Simulation summary

(101) surface of α-cristobalite SiO$_{2}$ with 4.9 Q³ silanols/nm², band of the Si-O stretch of O bonded to Si and Y (the lower in wavenumber of 2 such; one mode per cell) at the reacting site after the step Y-O-H* + HfCl4 → Y-O-HfCl3* + HCl (earlier: YCp3 binds at O-H and loses Cp as CpH, then H2O replaces the grafted group's Cp with OH, releasing CpH (twice)), 1.6 nm² supercell; PBEsol (remark: not checked against measurements; another conformer than in r2SCAN+rVV10; one OH had gained or lost an atom beforehand, which the equation doesn't show; the product may have lower forms; rough, from few k-points); total in-plane IR intensity per cell (both components added) 610 km/mol